Relaxed structures from a DFT study of Sc on Hf's site next to Si on Hf's site in HfO2 (Pca21)

They can include metastable forms, forms that only their symmetry keeps from distorting, and reference structures, such as a clean host or a free molecule. Many lattices were held, and may come from another functional. Learned potentials proposed many of the starting structures, and made any amorphous part.

A supercell with the defect (30 Hf, 64 O, 1 Sc and 1 Si atoms, charge -1), relaxed in r2SCAN:
96
Lattice="10.4922 0 0 0 5.0301 10.1176 5.2461 -10.0602 0" pbc="T T T"
Hf 8.111 -6.239 0.011
Hf 13.27 -6.214 0.001
Hf 5.427 -3.885 0.029
Hf 2.816 -1.188 0
Hf 8.049 -1.162 0.022
Hf 10.75 -8.965 0.096
O 9.415 0.026 1.095
O 9.266 -4.837 1.239
O 6.502 -0.477 1.157
O 6.677 -5.286 1.264
O 11.92 -5.249 1.255
O 4.033 -4.959 1.27
O 1.468 -0.199 1.268
O 4.023 0.19 1.296
O 5.953 -7.907 1.81
O 8.665 -7.258 1.786
O 11.189 -2.86 1.789
O 3.348 -2.214 1.79
O 8.559 -2.201 1.811
O 5.899 -2.989 1.891
O 11.467 -8.147 2.029
O 13.802 -7.313 2.039
Hf 7.717 -3.896 2.505
Hf 12.931 -3.882 2.51
Hf 5.098 -1.189 2.525
Hf 10.304 -1.162 2.47
Hf 2.461 1.172 2.523
Hf 5.117 -6.225 2.559
Sc 10.334 -6.224 2.579
Si 12.914 -8.436 2.895
O 8.772 0.422 3.513
O 6.496 -5.234 3.797
O 11.74 -5.189 3.805
O 3.867 -4.79 3.782
O 9.113 -4.805 3.8
O 6.361 -0.193 3.849
O 1.106 -0.128 3.784
O 3.773 0.171 3.816
O 7.176 -7.862 4.341
O 7.166 -2.848 4.345
O 12.374 -2.819 4.3
O 9.747 -2.045 4.326
O 12.435 -7.843 4.381
O 9.79 -7.197 4.391
O 15.06 -7.118 4.419
O 4.519 -2.164 4.406
Hf 5.444 -3.839 5.048
Hf 10.639 -3.812 5.019
Hf 7.966 -1.086 4.964
Hf 8.071 -6.181 5.06
Hf 13.298 -6.089 5.078
Hf 2.769 -1.178 5.079
Hf 5.357 1.155 5.074
Hf 10.676 1.244 5.075
O 9.248 0.214 6.208
O 6.656 -5.211 6.322
O 11.879 -5.184 6.311
O 9.284 -4.814 6.327
O 14.507 -4.797 6.305
O 6.643 -0.184 6.342
O 11.886 -0.167 6.319
O 4.02 0.201 6.347
O 11.199 -2.834 6.833
O 5.936 -2.875 6.904
O 3.302 -2.134 6.913
O 8.555 -2.145 6.851
O 0.708 2.167 6.881
O 5.947 2.173 6.874
O 3.316 2.878 6.892
O 8.553 2.894 6.872
Hf 10.294 -1.176 7.549
Hf 10.319 -6.192 7.592
Hf 15.557 -6.189 7.587
Hf 7.722 -3.846 7.593
Hf 12.935 -3.846 7.596
Hf 5.083 -1.177 7.615
Hf 2.456 1.173 7.607
Hf 7.685 1.193 7.598
O 6.479 -5.25 8.848
O 11.719 -5.195 8.815
O 14.34 -4.837 8.794
O 11.723 -0.228 8.843
O 9.097 0.156 8.798
O 9.104 -4.858 8.866
O 6.464 -0.2 8.861
O 3.833 0.176 8.871
O 9.788 2.805 9.341
O 7.2 -2.877 9.398
O 4.545 -2.173 9.447
O 9.852 -2.208 9.407
O 1.932 2.14 9.415
O 7.17 2.135 9.423
O 4.561 2.832 9.391
O 12.442 -2.898 9.453
Hf 5.437 -3.886 10.101
Hf 10.653 1.14 10.113

A supercell with the defect (30 Hf, 64 O, 1 Sc and 1 Si atoms, charge -1), relaxed in HSE06:
96
Lattice="10.4922 0 0 0 5.0301 10.1176 5.2461 -10.0602 0" pbc="T T T"
Hf 8.116 -6.245 0.021
Hf 13.272 -6.214 0.008
Hf 5.429 -3.88 0.036
Hf 10.654 -3.887 0.002
Hf 2.816 -1.192 0.008
Hf 8.048 -1.168 0.033
Hf 10.752 -8.963 0.106
O 9.437 0.005 1.085
O 9.279 -4.848 1.242
O 6.507 -0.471 1.159
O 6.691 -5.275 1.268
O 11.936 -5.237 1.258
O 4.049 -4.968 1.271
O 1.484 -0.189 1.272
O 4.033 0.181 1.301
O 5.963 -7.895 1.796
O 8.676 -7.27 1.775
O 11.198 -2.851 1.777
O 3.357 -2.226 1.777
O 8.568 -2.215 1.796
O 5.91 -2.98 1.881
O 11.477 -8.143 2.019
O 13.811 -7.316 2.025
Hf 7.717 -3.892 2.513
Hf 12.933 -3.878 2.52
Hf 5.098 -1.193 2.53
Hf 10.308 -1.169 2.473
Hf 2.462 1.175 2.531
Hf 5.12 -6.228 2.566
Sc 10.331 -6.222 2.594
Si 12.917 -8.424 2.886
O 8.725 0.409 3.488
O 6.486 -5.224 3.801
O 11.73 -5.175 3.811
O 3.855 -4.804 3.785
O 9.104 -4.813 3.806
O 1.079 -0.106 3.782
O 3.753 0.158 3.822
O 6.325 -0.207 3.878
O 7.171 -7.847 4.33
O 7.157 -2.839 4.334
O 12.359 -2.804 4.286
O 9.733 -2.053 4.31
O 12.426 -7.83 4.364
O 9.781 -7.209 4.381
O 15.052 -7.132 4.405
O 4.502 -2.185 4.391
Hf 10.637 -3.805 5.026
Hf 7.959 -1.083 4.964
Hf 8.073 -6.182 5.069
Hf 13.299 -6.093 5.087
Hf 5.445 -3.836 5.054
Hf 2.774 -1.188 5.09
Hf 5.355 1.158 5.086
Hf 10.689 1.257 5.094
O 9.263 0.202 6.198
O 6.671 -5.2 6.327
O 11.893 -5.172 6.316
O 9.297 -4.824 6.33
O 14.52 -4.81 6.307
O 11.905 -0.154 6.323
O 6.66 -0.17 6.352
O 4.036 0.187 6.354
O 11.209 -2.82 6.819
O 8.564 -2.155 6.839
O 5.944 -2.863 6.891
O 3.313 -2.147 6.905
O 0.722 2.181 6.878
O 5.956 2.186 6.864
O 3.328 2.866 6.881
O 8.564 2.882 6.86
Hf 10.318 -6.195 7.601
Hf 15.556 -6.191 7.598
Hf 7.724 -3.84 7.597
Hf 12.934 -3.844 7.606
Hf 5.088 -1.182 7.626
Hf 10.291 -1.18 7.554
Hf 2.46 1.176 7.617
Hf 7.684 1.199 7.607
O 11.703 -5.181 8.818
O 14.323 -4.852 8.795
O 11.712 -0.218 8.847
O 9.085 0.144 8.798
O 6.466 -5.238 8.853
O 9.087 -4.873 8.867
O 6.45 -0.187 8.866
O 3.822 0.165 8.875
O 9.781 2.791 9.329
O 7.193 -2.864 9.384
O 12.434 -2.887 9.447
O 4.537 -2.185 9.436
O 9.845 -2.217 9.395
O 7.162 2.146 9.412
O 1.926 2.15 9.405
O 4.554 2.822 9.382
Hf 5.442 -3.882 10.108

A supercell with the defect (30 Hf, 64 O, 1 Sc and 1 Si atoms, charge -1), relaxed in PBEsol:
96
Lattice="10.4922 0 0 0 5.0301 10.1176 5.2461 -10.0602 0" pbc="T T T"
Hf 8.1 -6.237 0.007
Hf 13.258 -6.228 0.011
Hf 5.421 -3.9 0.02
Hf 8.052 -1.168 0.015
Hf 10.744 -8.953 0.092
O 9.401 0.029 1.115
O 9.26 -4.839 1.246
O 6.513 -0.453 1.156
O 6.66 -5.292 1.257
O 11.911 -5.246 1.257
O 4.02 -4.983 1.285
O 1.462 -0.204 1.266
O 4.018 0.181 1.292
O 5.949 -7.922 1.812
O 8.654 -7.252 1.784
O 11.194 -2.862 1.792
O 3.359 -2.211 1.793
O 8.564 -2.2 1.816
O 5.898 -2.981 1.868
O 11.403 -8.099 2.003
O 13.766 -7.38 2.09
Hf 7.708 -3.903 2.493
Hf 12.928 -3.884 2.506
Hf 5.106 -1.182 2.505
Hf 10.313 -1.159 2.474
Hf 2.466 1.17 2.515
Hf 5.084 -6.262 2.569
Sc 10.334 -6.227 2.566
Si 12.822 -8.557 2.944
O 8.898 0.415 3.605
O 6.501 -0.01 3.7
O 6.487 -5.228 3.793
O 11.741 -5.192 3.802
O 3.873 -4.769 3.791
O 9.103 -4.796 3.806
O 1.162 -0.157 3.787
O 3.821 0.191 3.812
O 7.171 -7.871 4.332
O 7.157 -2.813 4.315
O 12.402 -2.832 4.312
O 9.774 -2.053 4.34
O 12.427 -7.838 4.423
O 9.791 -7.178 4.403
O 15.069 -7.103 4.446
O 4.577 -2.104 4.403
Hf 5.445 -3.833 5.042
Hf 10.648 -3.826 5.021
Hf 8.013 -1.09 4.969
Hf 10.663 1.217 5.048
Hf 8.06 -6.178 5.054
Hf 13.302 -6.086 5.07
Hf 2.777 -1.164 5.065
Hf 5.355 1.178 5.073
O 9.248 0.215 6.245
O 6.653 -5.201 6.317
O 11.875 -5.194 6.313
O 9.28 -4.814 6.33
O 14.509 -4.793 6.311
O 6.623 -0.197 6.289
O 11.878 -0.176 6.318
O 4.008 0.21 6.351
O 11.194 -2.845 6.838
O 8.551 -2.143 6.84
O 5.935 -2.876 6.901
O 3.301 -2.138 6.894
O 0.699 2.159 6.871
O 5.929 2.158 6.887
O 3.303 2.883 6.892
O 8.539 2.899 6.884
Hf 10.312 -6.192 7.593
Hf 15.552 -6.199 7.576
Hf 12.931 -3.853 7.589
Hf 7.716 -3.847 7.592
Hf 5.067 -1.181 7.604
Hf 10.295 -1.18 7.555
Hf 2.443 1.172 7.601
Hf 7.677 1.185 7.586
O 6.476 -5.257 8.845
O 11.717 -5.202 8.817
O 14.338 -4.84 8.803
O 6.461 -0.207 8.841
O 11.718 -0.234 8.849
O 9.09 0.159 8.81
O 9.1 -4.859 8.869
O 3.822 0.168 8.88
O 9.788 2.807 9.341
O 7.193 -2.883 9.399
O 12.435 -2.902 9.437
O 4.537 -2.178 9.444
O 9.84 -2.207 9.399
O 1.926 2.135 9.414
O 7.166 2.123 9.422
O 4.556 2.828 9.391
Hf 5.428 -3.897 10.096
Hf 10.648 1.136 10.113
Hf 2.813 3.837 10.111

A supercell with the defect (30 Hf, 64 O, 1 Sc and 1 Si atoms, charge -1), relaxed in RPBE:
96
Lattice="10.4922 0 0 0 5.0301 10.1176 5.2461 -10.0602 0" pbc="T T T"
Hf 8.098 -6.234 -0.001
Hf 13.256 -6.23 0.003
Hf 5.421 -3.902 0.012
Hf 8.049 -1.161 0.006
Hf 10.744 -8.954 0.083
O 6.503 -0.458 1.149
O 9.363 0.065 1.124
O 6.642 -5.308 1.248
O 11.891 -5.268 1.25
O 9.246 -4.826 1.236
O 4.001 -4.968 1.276
O 1.441 -0.218 1.255
O 4.005 0.198 1.281
O 5.934 -7.937 1.835
O 8.641 -7.233 1.808
O 11.175 -2.876 1.816
O 3.343 -2.19 1.815
O 8.545 -2.179 1.839
O 5.88 -2.996 1.891
O 11.396 -8.104 2.021
O 13.755 -7.377 2.099
Hf 7.71 -3.905 2.485
Hf 12.924 -3.886 2.494
Hf 5.106 -1.181 2.501
Hf 10.302 -1.147 2.465
Hf 2.463 1.17 2.507
Hf 5.08 -6.257 2.56
Sc 10.343 -6.234 2.553
Si 12.827 -8.563 2.946
O 8.925 0.43 3.605
O 6.53 -0.019 3.68
O 6.501 -5.244 3.781
O 11.752 -5.209 3.788
O 3.885 -4.756 3.778
O 9.117 -4.787 3.791
O 1.178 -0.174 3.777
O 3.838 0.202 3.798
O 12.422 -2.852 4.334
O 7.176 -2.832 4.337
O 7.188 -7.893 4.356
O 9.812 -7.16 4.425
O 4.6 -2.081 4.428
O 9.792 -2.037 4.359
O 7.198 2.203 4.438
O 15.087 -7.086 4.466
Hf 8.06 -6.177 5.045
Hf 5.446 -3.835 5.034
Hf 10.647 -3.829 5.009
Hf 8.014 -1.091 4.963
Hf 10.656 1.21 5.034
Hf 13.301 -6.084 5.059
Hf 2.775 -1.159 5.055
Hf 5.357 1.175 5.06
O 9.231 0.231 6.24
O 6.637 -5.216 6.306
O 11.858 -5.21 6.3
O 9.264 -4.799 6.318
O 14.493 -4.776 6.299
O 6.606 -0.213 6.275
O 11.861 -0.19 6.306
O 3.992 0.228 6.337
O 5.92 -2.894 6.923
O 11.178 -2.863 6.856
O 3.284 -2.119 6.914
O 8.535 -2.127 6.863
O 0.679 2.139 6.891
O 5.915 2.139 6.905
O 3.285 2.903 6.915
O 8.522 2.917 6.904
Hf 10.297 -1.178 7.549
Hf 10.313 -6.191 7.583
Hf 15.555 -6.197 7.566
Hf 12.93 -3.854 7.577
Hf 7.715 -3.849 7.588
Hf 5.067 -1.177 7.593
Hf 2.441 1.171 7.594
Hf 7.679 1.182 7.579
O 6.492 -5.271 8.835
O 11.736 -5.22 8.806
O 14.356 -4.822 8.794
O 6.479 -0.224 8.831
O 11.733 -0.246 8.838
O 9.106 0.174 8.802
O 9.121 -4.84 8.861
O 3.839 0.182 8.869
O 7.207 -2.902 9.423
O 9.856 -2.189 9.423
O 1.942 2.118 9.438
O 7.183 2.106 9.444
O 4.57 2.843 9.409
O 9.803 2.828 9.365
O 12.45 -2.92 9.45
O 4.554 -2.159 9.465
Hf 5.42 -3.899 10.091
Hf 10.647 1.136 10.108
Hf 2.815 3.842 10.103
